Simulation summary

crystal; space group; system; theory; result
PdNiGe2; Pmc21; (010) facet, d_slab = 12.0 Å; DFT (PBEsol); density of states within about 0.2 eV of the Fermi level 0.473 states/eV per atom
SnSiO4; C2221; -; MACE-MPA-0 (machine-learned potential); "shear modulus (Hill average) 19.84 GPa; Young's modulus (Hill average) 44.30 GPa; highest zone-centre vibration of the computed cell 990.0 cm⁻¹"
TiGa3O6; R3; -; DFT (PBE); largest spin moment on one atom 0.695 μB
Ti2SiO6; C2; -; SevenNet-0 (machine-learned potential); formation energy -3.0 eV per atom